{"formula": "monolayer MoSe2 on TiN(110)", "xc": "r²SCAN+rVV10 with HSE06 band edges", "remark": "this method failed a lab check: a barrier's change between two contacts, against spectra", "electron barrier height [eV]": 0.441, "hole barrier height [eV]": 1.364}
{"formula": "LiTl(100) (Pm-3m)/Cu2CdSiSe4(110) (Pmn21) Schottky contact", "xc": "r²SCAN+rVV10 with HSE06 band edges", "remark": "this method failed a lab check: a barrier's change between two metals on one substrate", "electron barrier height [eV]": 0.02, "hole barrier height [eV]": 1.55}
{"formula": "zirconium(0001)/trigonal boria-structured boron oxide (01−11)", "xc": "r²SCAN+rVV10 with HSE06 band edges", "electron barrier height [eV]": 3.23}
{"formula": "Fm-3m Co(100) on Pm-3m ScF3(100)", "xc": "r²SCAN+rVV10 with HSE06 band edges", "remark": "this method failed a lab check: a barrier's change between two metals on one substrate", "electron barrier height [eV]": 1.63, "hole barrier height [eV]": 7.16}
{"formula": "Be5Au in contact with AlGaSb2(110)", "xc": "r²SCAN with HSE06 band edges", "remark": "this method failed its lab check", "electron barrier height [eV]": 0.33, "hole barrier height [eV]": 0.52}
{"formula": "strontium in contact with aluminum arsenide (110)", "xc": "r²SCAN with HSE06 band edges", "remark": "this method failed a lab check: a barrier's change between two contacts on one III–V crystal; this method failed a lab check: a barrier's change between two nitrides or other such compounds on Si or Ge", "electron barrier height [eV]": 0.68, "hole barrier height [eV]": 1.31}
{"formula": "ML hafnium diselenide supported on iridium oxide (110)", "xc": "r²SCAN+rVV10 with HSE06 band edges", "remark": "this method failed a lab check: a barrier's change between two contacts, against spectra", "electron barrier height [eV]": 0.867, "hole barrier height [eV]": 0.269}
{"formula": "trivanadium silicide in contact with silicon(110), with B segregated at the interface", "xc": "r²SCAN with HSE06 band edges", "remark": "this method failed its lab check", "electron barrier height [eV]": 0.41, "hole barrier height [eV]": 0.71}